Simulation summary

Within r²SCAN, an O atom (bonded to 3 In; 3.50 Å from the defect) at an O vacancy with one H 4.4 Å away (charge -1; as H on metal; the missing O was bonded to 2 In and 2 Zn; the metals nearest to the vacant site are In at 1.8 Å, In at 2.0 Å, Zn at 2.2 Å, Zn at 3.2 Å and In at 3.5 Å) in amorphous indium-zinc oxide (2:1 In:Zn) (remark: not checked against measurements; a learned potential made the glass; the structure isn't a minimum in HSE06; it may ionize in a larger cell; metals trap two of the electrons, and in HSE06 such forms are almost never as stable as charge +1; without the cell's charged background, about 0.2 eV higher per unit of positive charge; with the core hole its sign may differ) is found to have an initial-state ΔBE(O 1s) vs. the O mean in the defect-free film of -0.18 eV and an O 1s binding energy shift in the initial-state approximation, relative to the same atom without the defect of 0.05 eV. An O atom (bonded to 3 In and 1 Ga; 3.95 Å from the defect) at interstitial H (charge +1; as a hydroxyl; nearest metals Ga at 2.2 Å, In at 2.6 Å, In at 2.6 Å, In at 2.7 Å and In at 2.7 Å) in amorphous indium-gallium oxide (3:1 In:Ga) was studied in r²SCAN (remark: not checked against measurements; a learned potential made the glass; without the cell's charged background, about 0.2 eV higher per unit of positive charge; with the core hole its sign may differ), where its initial-state ΔBE(O 1s) vs. the O mean in the defect-free film equals 0.19 eV and its O 1s binding energy shift in the initial-state approximation, relative to the same atom without the defect equals 0.16 eV. An O atom (bonded to 1 Ga and 2 Zn; to 1 Ga and 3 Zn without the defect; 2.64 Å from the defect) at an O vacancy holding one H (charge -1; as H on metal; the missing O was bonded to 4 Zn; nearest metals Zn at 1.6 Å, Zn at 1.8 Å, Zn at 2.1 Å, Zn at 2.3 Å and Zn at 3.1 Å) in amorphous gallium-zinc oxide (1:5 Ga:Zn) was studied in r²SCAN (remark: not checked against measurements; a learned potential made the glass; it may ionize in a larger cell; metals trap two of the electrons, and in HSE06 such forms are almost never as stable as charge +1; without the cell's charged background, about 0.2 eV higher per unit of positive charge; with the core hole its sign may differ), where its initial-state ΔBE(O 1s) vs. the O mean in the defect-free film equals -0.53 eV and its O 1s binding energy shift in the initial-state approximation, relative to the same atom without the defect equals -0.56 eV. An O atom (bonded to 2 In and 1 Ga; 3.39 Å from the defect) at an O vacancy with one H 3.1 Å away (charge -1; as H on metal; the missing O was bonded to 3 Ga; the metals nearest to the vacant site are Ga at 1.6 Å, Ga at 2.3 Å, Ga at 2.6 Å, Ga at 3.0 Å and Zn at 3.2 Å) in In-Ga-Zn oxide (amorphous, 1:4:1 metal atomic ratio) was studied in r²SCAN (remark: not checked against measurements; a learned potential made the glass; it may ionize in a larger cell; metals trap two of the electrons, and in HSE06 such forms are almost never as stable as charge +1; includes a lasting rearrangement of the glass; without the cell's charged background, about 0.2 eV higher per unit of positive charge; with the core hole its sign may differ), where its initial-state ΔBE(O 1s) vs. the O mean in the defect-free film equals -0.28 eV and its O 1s binding energy shift in the initial-state approximation, relative to the same atom without the defect equals -0.20 eV.